Computed values

compound	case	functional	remark	zinc-67 quadrupolar coupling C_Q [MHz]
In-Ga-Zn oxide (amorphous, 1:3:6 metal atomic ratio)	Zn atom (bonded to 4 O at 1.93 to 2.01 Å), defect-free, quenched sample 2	LAK on r2SCAN geometries	such values missed their lab check; a learned potential made the glass	29.9